DFT results

ordered Sn1.5Si1.5C4 in R3m, at 1.5 GPa by PET-MAD-S 1.6 (machine-learned potential) => volume 12.1 Å³/atom
ordered Cd0.25Hg0.75S in P-43m by HISS => volume 25.3 Å³/atom